{"compound": "Ba2NbZrO6", "space_group": "P4/mmm", "system": "sheared by +6.75% between the [110] and [001] axes", "method": "GGA-PBE", "mean nearest-neighbour distance [Å]": 2.233, "shortest O–X distance (X in the first shell) [Å]": 2.044, "d_max from O to its first coordination shell [Å]": 2.148}
{"compound": "FeB2 (iron diboride)", "space_group": "P6/mmm", "system": "+2.4% [0001] uniaxial strain, lateral dimensions fixed", "method": "GGA-PBEsol", "mean nearest-neighbour distance [Å]": 1.907, "shortest B–X distance (X in the first shell) [Å]": 1.751, "d_max from B to its first coordination shell [Å]": 1.751}
{"compound": "AgGaSeTe", "space_group": "P3m1", "system": "at the lattice parameters of InGaSeTe", "method": "PBE+D3(BJ)", "mean nearest-neighbour distance [Å]": 2.580, "average of the 4 shortest interatomic distances from the Ag site [Å]": 2.589}
{"compound": "Zr2WMoS8", "space_group": "P3m1", "system": "+1.5% [1-100] uniaxial strain, lateral dimensions fixed", "method": "PBE+D3(BJ)", "mean nearest-neighbour distance [Å]": 2.489, "shortest S–X distance (X in the first shell) [Å]": 2.447, "d_max from S to its first coordination shell [Å]": 2.534}
{"compound": "K2Pb2PSb", "space_group": "P3m1", "system": "on the lattice of K2Sn2PSb", "method": "GGA-PBE", "mean nearest-neighbour distance [Å]": 3.015, "average of the 3 shortest interatomic distances from the Pb site [Å]": 2.856}
{"compound": "TiIrGe2", "space_group": "Pmn21", "system": "at the lattice parameters of TiNiGe2", "method": "GGA-PBEsol", "mean nearest-neighbour distance [Å]": 2.487, "average of the 6 shortest interatomic distances from the Ir site [Å]": 2.506}
{"compound": "Mg2PI", "space_group": "R3m", "system": "at the lattice parameters of Mg2AsI", "method": "PBE+D3(BJ)", "mean nearest-neighbour distance [Å]": 2.564, "average of the 4 shortest interatomic distances from the P site [Å]": 2.507}
{"compound": "Cu2HfVO4", "space_group": "P4/mmm", "system": "at the lattice parameters of Li2HfVO4", "method": "GGA-PBEsol", "mean nearest-neighbour distance [Å]": 2.031, "average of the 6 shortest interatomic distances from the Cu site [Å]": 2.091}